Calculated properties

According to DD-r²SCANH, monoclinic B<sub>3</sub>ON<sub>2</sub>F [P2<sub>1</sub>/c, #14] has an excess of the least direct gap over the band gap by DD-r2SCANH of 0.05 eV.

At the DD-r²SCANH with spin-orbit coupling level, tetragonal In<sub>2</sub>TeSe<sub>4</sub> [I4/m, #87] shows an excess of the least direct gap over the band gap by DD-r2SCANH of 0.15 eV.

At the DD-r²SCANH with spin-orbit coupling level, monoclinic ZnBe<sub>3</sub>Se<sub>4</sub> [Cm, #8] shows an excess of the least direct gap over the band gap by DD-r2SCANH of 0.35 eV.

At the DD-r²SCANH with spin-orbit coupling level, Y4Al2O9 [P21/c] shows an excess of the least direct gap over the band gap by DD-r2SCANH of 0.06 eV.

At the DD-r²SCANH with spin-orbit coupling level, monoclinic CuIn<sub>2</sub>VSe<sub>4</sub> [C2, #5] shows an excess of the least direct gap over the band gap by DD-r2SCANH of 0.26 eV.

According to DD-r²SCANH, B7O2N5F2 [P21/m] has an excess of the least direct gap over the band gap by DD-r2SCANH of 0.02 eV.

At the DD-r²SCANH with spin-orbit coupling level, tetragonal YBi<sub>2</sub>O<sub>4</sub>I [P4/mmm, #123] shows an excess of the least direct gap over the band gap by DD-r2SCANH of 0.27 eV.

According to DD-r²SCANH with spin-orbit coupling, Ac3AlO6 [Cmc21] has an excess of the least direct gap over the band gap by DD-r2SCANH of 0.00 eV.

At the DD-r²SCANH with spin-orbit coupling level, Cs4PdTe2Cl2 [Cmmm] shows an excess of the least direct gap over the band gap by DD-r2SCANH of 0.86 eV.

At the DD-r²SCANH with spin-orbit coupling level, monoclinic Cd<sub>2</sub>Zn<sub>2</sub>PSeSBr [P2<sub>1</sub>, #4] shows an excess of the least direct gap over the band gap by DD-r2SCANH of 0.00 eV.

According to DD-r²SCANH with spin-orbit coupling, rhombohedral Ba<sub>6</sub>Cd<sub>2</sub>As<sub>2</sub>S<sub>5</sub> [R-3m, #166] has an excess of the least direct gap over the band gap by DD-r2SCANH of 0.00 eV.

According to DD-r²SCANH with spin-orbit coupling, defect chalcopyrite ZnGa<sub>2</sub>S<sub>4</sub> has an excess of the least direct gap over the band gap by DD-r2SCANH of 0.00 eV.

According to DD-r²SCANH with spin-orbit coupling, CoSiTe [P21/c] has an excess of the least direct gap over the band gap by DD-r2SCANH of 0.30 eV.

At the DD-r²SCANH with spin-orbit coupling level, SrCa2MoO6 [P-1] shows an excess of the least direct gap over the band gap by DD-r2SCANH of 0.01 eV.

At the DD-r²SCANH with spin-orbit coupling level, cubic ordered Hg<sub>0.25</sub>Cd<sub>0.75</sub>Te [P-43m, #215] shows an excess of the least direct gap over the band gap by DD-r2SCANH of 0.00 eV.

At the DD-r²SCANH with spin-orbit coupling level, Re3TcGa2Al2Si4 [P4mm] shows an excess of the least direct gap over the band gap by DD-r2SCANH of 0.50 eV.

According to DD-r²SCANH with spin-orbit coupling, Ca2GeO4 [Pnma] has an excess of the least direct gap over the band gap by DD-r2SCANH of 0.06 eV.

At the DD-r²SCANH with spin-orbit coupling level, W7S30 [P1] shows an excess of the least direct gap over the band gap by DD-r2SCANH of 0.12 eV.

At the DD-r²SCANH level, orthorhombic CsDyZnSe3 [#63] (remark: 4f levels left out) shows an excess of the least direct gap over the band gap by DD-r2SCANH of 0.04 eV.

At the DD-r²SCANH with spin-orbit coupling level, cubic CdZnIn<sub>4</sub>Se<sub>4</sub>S<sub>4</sub> [F-43m, #216] shows an excess of the least direct gap over the band gap by DD-r2SCANH of 0.11 eV.

According to DD-r²SCANH with spin-orbit coupling, CuMgInTe3 [Cm] has an excess of the least direct gap over the band gap by DD-r2SCANH of 0.00 eV.

At the DD-r²SCANH with spin-orbit coupling level, monoclinic Na<sub>2</sub>ZnZrSe<sub>4</sub> [Cm, #8] shows an excess of the least direct gap over the band gap by DD-r2SCANH of 0.00 eV.

According to DD-r²SCANH with spin-orbit coupling, Ca2HfTiO6 [R3] has an excess of the least direct gap over the band gap by DD-r2SCANH of 0.04 eV.

At the DD-r²SCANH with spin-orbit coupling level, tetragonal GaAsO<sub>4</sub> [P-42<sub>1</sub>m, #113] shows an excess of the least direct gap over the band gap by DD-r2SCANH of 0.00 eV.